DFT results

| Formula | Symmetry | Theory | Remark | Result |
|---|---|---|---|---|
| AlAsO₄ | I4̄ | AFQMC on cohesion (with the RPA's size correction) | - | atomisation energy per atom calculated with AFQMC 5.17 eV/atom; correlation share of E_coh 39 % |
| Pt₈Ti | I4/mmm | the RPA on formation and cohesion (on r²SCAN's orbitals) | from hcp Ti | compound formation energy from RPA total energies -0.476 eV/atom |